Simulation summary

Crystal  Symmetry  Case  Functional  Calculated electronic band gap [eV]
Cd2OSe(110)  I-42d  5.9-Å-thick slab  DFT-LDA  0.98
Zr3ZnN(110)  Cmcm  6.4-Å-thick slab  HSE06 hybrid DFT  0.00
CsClF6(11-20)  R-3  7.9-Å-thick slab  HSEsol  4.48
PtPdZn4  C2/m  (100) surface, 16.2 Å film  HSE06 hybrid DFT  0.00